Simulation summary

compound & symmetry & case & theory & remark & result \\
\hline
TiTaFeCo & F-43m & neutral Ta vacancy, 32-atom cell & OFR2 & doubtful & net magnetic moment of the simulation cell (spin only) 11.4 Bohr magnetons \\
In$_{5}$AlP$_{2}$As$_{4}$ & #156 & Ti dopant on an In site (Ti$_{In}$) (site 2 of 5), 20% Ti-doped & DFT (LDA) & doubtful: the moment doesn't fit the electron count, so bands are partly filled on this k-mesh & net magnetic moment of the simulation cell (spin only) 0.510 Bohr magnetons; maximum local spin moment 0.352 Bohr magnetons \\
YPt$_{2}$Ni$_{3}$ & #191 & Dy dopant on an Y site (Dy$_{Y}$), 1 of 6 replaced & DFT-PBEsol & doubtful & net magnetic moment of the simulation cell (spin only) 8.154 Bohr magnetons \\
LiGaMn$_{2}$O$_{6}$ & #146 & N dopant on an O site (N$_{O}$) (site 1 of 2), 16.7% N-doped & LAK & doubtful & net magnetic moment of the simulation cell (spin only) 5 Bohr magnetons; maximum local spin moment 2.897 Bohr magnetons \\
NaSr$_{2}$TlCl$_{6}$ & #146 & Ag dopant on a Sr site (Ag$_{Sr}$) (site 2 of 2), 1 of 8 replaced & DFT-PBEsol & - & net magnetic moment of the simulation cell (spin only) 1 Bohr magnetons; maximum local spin moment 0.299 Bohr magnetons \\
Cd$_{4}$Zn$_{4}$Se$_{7}$Te & #6 & Au dopant on a Zn site (Au$_{Zn}$) (site 4 of 4), 1 of 8 replaced & DFT-PBEsol & doubtful & net magnetic moment of the simulation cell (spin only) 0.189 Bohr magnetons; maximum local spin moment 0.038 Bohr magnetons \\
GeSe2 & I-42d & Bi substituting for Ge, 1 in 16 & DFT (LDA) & doubtful: the moment doesn't fit the electron count, so bands are partly filled on this k-mesh & net magnetic moment of the simulation cell (spin only) 0.755 Bohr magnetons; maximum local spin moment 0.154 Bohr magnetons \\
KAgZrF$_{6}$ & #149 & neutral interstitial H atom (H$_{i}$), 27-atom simulation cell & r²SCAN+rVV10 & - & net magnetic moment of the simulation cell (spin only) 1 Bohr magnetons; maximum local spin moment 0.263 Bohr magnetons \\
Cs$_{2}$Cu$_{3}$HfF$_{12}$ & #166 & neutral native Cs interstitial (Cs$_{i}$), 36-atom simulation cell & r²SCAN+rVV10 & not the ground state & net magnetic moment of the simulation cell (spin only) 5 Bohr magnetons; maximum local spin moment 0.714 Bohr magnetons \\
Sr3Cd2P4 & C2/m & Ge substituting for P (8-fold site), 1 in 16 & r²SCAN+D3(BJ)-ATM & doubtful: the moment doesn't fit the electron count, so bands are partly filled on this k-mesh & net magnetic moment of the simulation cell (spin only) 0.555 Bohr magnetons; maximum local spin moment 0.092 Bohr magnetons \\
B1 Cl2 Cs1 O3 Zn2 & R32 & neutral V$_\text{Cs}$ center, simulation box of 36 atoms & PBEsol+D3 & doubtful: the moment doesn't fit the electron count, so bands are partly filled on this k-mesh & net magnetic moment of the simulation cell (spin only) 0.562 Bohr magnetons; maximum local spin moment 0.045 Bohr magnetons \\
NaMg$_{7}$C$_{12}$ & #12 & short dopant–dopant distance & mBEEF & - & net magnetic moment of the simulation cell (spin only) 2.001 Bohr magnetons; maximum local spin moment 0.115 Bohr magnetons \\
MoSSe & #156 & Re dopant on a Mo site (Re$_{Mo}$) (next to 3 S and 3 Se), 1 of 12 replaced & TASK & - & net magnetic moment of the simulation cell (spin only) 0.972 Bohr magnetons; maximum local spin moment 0.430 Bohr magnetons \\
CaB2H8 & P42/m & Y substituting for Ca, 1 in 4 & DFT-PBEsol & - & net magnetic moment of the simulation cell (spin only) 1 Bohr magnetons; maximum local spin moment 0.230 Bohr magnetons \\
Li$_{5}$ReN$_{4}$ & #59 & Mo dopant on a Re site (Mo$_{Re}$), 1 of 4 replaced & optB88-vdW & - & net magnetic moment of the simulation cell (spin only) 1 Bohr magnetons; maximum local spin moment 0.348 Bohr magnetons \\
MnCoGa2 & P4/mmm & neutral Ga vacancy, 32-atom cell & DFT-PBEsol & doubtful & net magnetic moment of the simulation cell (spin only) 19.12 Bohr magnetons \\